First-principles data

Q: What does DFT-r2SCAN give for 4H-silicon carbide (input structure: variant 2 in space group P63mc)?
A: The energy relative to the P63mc (form 1) structure is 0.20 meV/atom.

Q: What does DFT-PBE give for zirconium monocarbide (#186) (input structure: variant 2 in space group P63mc) (remark: doubtful: it includes the strain energy of another functional's geometry)?
A: The energy relative to the P63mc (form 1) structure is 8.71 meV/atom.

Task: estimate the DFT-r2SCAN result for 4H-zinc sulphide (#186) (input structure: variant 2 in space group P63mc) (remark: doubtful: it includes the strain energy of another functional's geometry).
Answer: energy relative to the P63mc (form 1) structure 0.65 meV/atom

Q: What does RPBE give for wurtzite ZnTe (P63mc) (started as wurtzite) (remark: doubtful: it includes the strain energy of another functional's geometry)?
A: The energy relative to the P63mc (form 1) structure is 3.67 meV/atom.